First-principles data

When YIn(BO3)2 (space group R-3) is calculated with HSE06, the calculated VBM–CBM gap is 5.83 eV.
When a film of pyrochlore La2Zr2O7 (110) on tetragonal HgCdTe2 (112) [zincblende (110)] is calculated with r²SCAN+rVV10 with HSE06 band edges, the valence band discontinuity ΔEv (positive if higher in La2Zr2O7) is -1.89 eV and the conduction band discontinuity ΔEc (positive if higher in La2Zr2O7) is 3.22 eV.
We ran r²SCAN+rVV10 on fluorite-type PtIn2 (111) deposited on cubic K2SnCl6 (111) (remark: this method failed a lab check: work of separation) and found that its work of separation per unit area is 0.401 J m-2.
We ran r²SCAN on Ag on amorphous Al2O3 (remark: a learned potential made the glass; this method failed a lab check: effective work function on HfO₂) and found that its WF_eff is 4.10 eV.
We ran r²SCAN+rVV10 with HSE06 band edges on a L21 Co2MnAl (100)/cubic KZnF3 (100) stack (remark: this method failed a lab check: a barrier's change between two metals on one substrate) and found that its n-type barrier height is 2.91 eV and its p-type barrier height is 3.47 eV.
We ran r²SCAN with HSE06 band edges on NbSr in contact with amorphous ZrO2 (remark: a learned potential made the glass; doubtful) and found that its p-type barrier height is 4.40 eV.
We ran r²SCAN on Pt2Si on Cd2SeTe(001) and found that its interface energy is 1.03 J m-2.
When Fm-3m ThO2(111) on R-3m Al4C3(0001) is calculated with r²SCAN+rVV10 with HSE06 band edges, the valence band discontinuity ΔEv (positive if higher in ThO2) is -2.99 eV and the conduction band discontinuity ΔEc (positive if higher in ThO2) is 0.900 eV.
When ScTiSb (space group P4/nmm, tetragonal) is calculated with r²SCAN, the largest atomic magnetic moment is 0.67 Bohr magnetons, the μ0M is 0.00 T, the absolute value of the spin polarization at EF is 0.00 % and the energy of the lowest non-ferromagnetic order relative to the ferromagnetic state is -17 meV per magnetic atom.
When an orthorhombic NbB (001)/hexagonal Al5C3N (0001) stack is calculated with r²SCAN+rVV10 with HSE06 band edges (remark: this method failed a lab check: a barrier's change between two metals on one substrate), the n-type barrier height is 0.658 eV and the p-type barrier height is 1.64 eV.
When a film of perovskite PrScO3 (100) on cubic CeO2 (110) is calculated with r²SCAN+rVV10 with HSE06 band edges (remark: 4f levels left out), the valence band discontinuity ΔEv (positive if higher in PrScO3) is 0.357 eV and the conduction band discontinuity ΔEc (positive if higher in PrScO3) is 2.95 eV.
When P-3m1 Hf2N2S(01-11) on I41/amd ThCl4(101) is calculated with r²SCAN+rVV10 with HSE06 band edges, the valence band discontinuity ΔEv (positive if higher in Hf2N2S) is 2.59 eV and the conduction band discontinuity ΔEc (positive if higher in Hf2N2S) is -0.736 eV.